Computed values

At the WC level, CoCu2Al in P4mm, no. 99 shows a calculated band gap of 0.00 eV. At the vdW-DF-C09 level, tin arsenide in Fm-3m, no. 225 (in the SnP lattice) shows a calculated band gap of 0.00 eV. At the SCAN level, HfZr3O8 in P-42m, no. 111 (+1% (001) biaxial strain) shows a calculated band gap of 4.46 eV. At the PBE level, Sc5InN6 in P2/m, no. 10 (uniaxially strained by +2% along [010]) shows a mean electron mass of 0.30 electron masses. According to PBE, In2V2O3S3 in C2, no. 5 (-0.8% (001) biaxial strain) has a volume of 16.9 Å³ per atom. According to PET-OMat-S (machine-learned potential), SnMgS2 in P-6m2, no. 187 (remark: doubtful: it includes the strain energy of another functional's geometry) has an energy of formation of -0.68 eV per atom. At the LDA level, Ru2CoPdSi8 in R-3m, no. 166 shows a calculated band gap of 0.00 eV. According to PBEsol, HfGeSi2O8 in Cmm2, no. 35 has a calculated smallest direct gap of 2.629 eV. At the optB88-vdW level, Y2GeSnO7 in Cm (-2.25% biaxial strain in the (010) plane, other dimensions held) shows a mean electron mass of 0.46 electron masses. At the PET-OMAD-S (machine-learned potential) level, CdZn2O3 in P63mc (+1.6% uniaxial strain along [0001]) shows a lowest optical phonon at the zone centre (negative if imaginary) of 29.19 cm⁻¹. According to r²SCAN, Mn2Ir4HgGe in R-3m, no. 166 (-1.5% (0001) biaxial strain) has a net moment of 1.04 μB per atom. At the vdW-DF-C09 level, AlInSe2Te in R3m, no. 160 shows a volume of 25.2 Å³ per atom. According to GFN1-xTB (tight binding), PbSi3C4 in P3m1, no. 156 has a bulk modulus of 175 GPa. At the PBE level, monoclinic zirconia in P2_1/c, no. 14 shows an energy of formation of -3.46 eV per atom. Experiment gives it a formation enthalpy of -263.1 kcal/mol (monoclinic, 298 K). According to RPBE, In3AlN4 in Cm has a calculated band gap of 0.34 eV. According to PBE, Sc3Al2N5 in R-3m, no. 166 (+2% (11-20) biaxial strain, out-of-plane dimension fixed) has an energy relative to the unstrained cell of 12.98 meV/atom and a mean in-plane stress, positive in tension of 9.874 GPa.